{"formula": "huntite (CaMg₃C₄O₁₂)", "case": "Li_{Ca} defect", "xc": "r2SCAN with HSE06 band edges", "remark": "further charges may be stable", "(0/−1) charge transition level above the VBM [eV]": 1.78, "(0/−1) charge transition level below the CBM [eV]": 5.26}
{"formula": "tetragonal silver bismuth oxide (Ag₃BiO₃)", "sg": "I4₁", "case": "Biᵢ defect", "xc": "HSE06 hybrid DFT", "remark": "further charges may be stable", "(+3/+1) charge transition level above the VBM [eV]": 1.19, "(+3/+1) charge transition level below the CBM [eV]": 1.43, "(+1/0) charge transition level above the VBM [eV]": 1.58, "(+1/0) charge transition level below the CBM [eV]": 1.04, "(0/−1) charge transition level above the VBM [eV]": 1.60, "(0/−1) charge transition level below the CBM [eV]": 1.02}
{"formula": "tetragonal palladium sulfide", "case": "Hᵢ defect", "xc": "r2SCAN with HSE06 band edges", "(+1/0) charge transition level above the VBM [eV]": 0.83, "(+1/0) charge transition level below the CBM [eV]": 0.02}
{"formula": "monoclinic barium orthogermanate", "sg": "P2₁/c", "case": "Oᵢ defect", "xc": "HSE06 hybrid DFT", "remark": "further charges may be stable", "(+2/+1) charge transition level above the VBM [eV]": 0.96, "(+2/+1) charge transition level below the CBM [eV]": 4.86, "(+1/0) charge transition level above the VBM [eV]": 1.02, "(+1/0) charge transition level below the CBM [eV]": 4.81, "(0/−2) charge transition level above the VBM [eV]": 2.62, "(0/−2) charge transition level below the CBM [eV]": 3.21}
{"formula": "InGaZnO4", "sg": "P2/m", "case": "Si on Ga's site next to a vacancy of In, an ordered alloy", "xc": "r2SCAN meta-GGA", "remark": "Si_Ga–v_In(+1) can rearrange into a lower defect; the host may rearrange around Si_Ga–v_In(+1); Si_Ga–v_In can rearrange into a lower defect", "(+1/−1) charge transition level above the VBM [eV]": 0.02}
{"formula": "tetragonal silver mercury gallium sulfide (AgHg₂GaS₄)", "sg": "I4̄2m", "case": "V_{Ag} defect", "xc": "DD-RSH-CAM", "remark": "further charges may be stable", "(+1/−1) charge transition level above the VBM [eV]": 0.56, "(+1/−1) charge transition level below the CBM [eV]": 0.96}
{"formula": "scheelite-type calcium molybdate", "sg": "I4₁/a", "case": "Cl_{O} defect", "xc": "HSE06 hybrid DFT", "remark": "further charges may be stable", "(+1/0) charge transition level above the VBM [eV]": 3.16, "(+1/0) charge transition level below the CBM [eV]": 1.90}
{"formula": "monoclinic Cu₂Ba₃Cs₂Sb₂S₁₀", "sg": "C2/m", "case": "V_{S} defect, Wyckoff 8j, x = 0.06, y = 0.14, z = 0.74", "xc": "DD-RSH-CAM", "remark": "further charges may be stable; From another starting structure this defect rearranged the whole cell, so a lower form exists, its energies are upper limits, and its levels may be wrong", "(+1/0) charge transition level above the VBM [eV]": 0.99, "(+1/0) charge transition level below the CBM [eV]": 2.10}
{"formula": "cubic magnesium zinc selenide (Mg₃ZnSe₄)", "sg": "P4̄3m", "case": "Zn_{Se} defect", "xc": "r2SCAN+rVV10 with HSE06 band edges", "remark": "further charges may be stable", "(+2/+1) charge transition level above the VBM [eV]": 1.88, "(+2/+1) charge transition level below the CBM [eV]": 1.37, "(+1/0) charge transition level above the VBM [eV]": 2.07, "(+1/0) charge transition level below the CBM [eV]": 1.18, "(0/−1) charge transition level above the VBM [eV]": 3.12, "(0/−1) charge transition level below the CBM [eV]": 0.13}
{"formula": "triclinic copper tungsten oxide (Cu₂WO₄)", "sg": "P1̄", "case": "Ta_{W} defect, atomic position 2i: 0.49, 0.07, 0.82", "xc": "HSE06 hybrid DFT", "remark": "further charges may be stable", "(0/−1) charge transition level above the VBM [eV]": 0.69, "(0/−1) charge transition level below the CBM [eV]": 1.65}
{"formula": "orthorhombic tin(II) oxide carbodiimide", "sg": "Pccn", "case": "Si_{N} defect", "xc": "HSE06 hybrid DFT", "(+3/+2) charge transition level above the VBM [eV]": 0.87, "(+3/+2) charge transition level below the CBM [eV]": 1.13}
{"formula": "orthorhombic PZT 20/80", "sg": "Cmm2", "case": "Zr_{Ti} defect, on the 4e position, fractional coordinates 0, 0.3, 0.45", "xc": "r2SCAN with HSE06 band edges", "(+2/0) charge transition level above the VBM [eV]": 0.01, "(+2/0) charge transition level below the CBM [eV]": 3.20}